First-principles data

Q: What does PET-OMat-S+D3(BJ) (machine-learned potential) give for antimony selenoiodide (SbSeI) (P63mc)?
A: The frequency of the lowest Γ-point optical mode (negative values denote imaginary frequencies) is 20.73 cm-1, the mean phonon thermal conductivity κph at a temperature of 300 K is 1.972 W/(m K), the lattice thermal conductivity perpendicular to the c axis at 300 K is 2.708 W/(m K), the c-axis lattice thermal conductivity at 300 K is 0.501 W/(m K) and the average κL at 300 K (isotopically pure) is 1.982 W/(m K).

Task: estimate the LDA result for Ge4SSeTe2 (R-3m).
Answer: incompressibility 64 GPa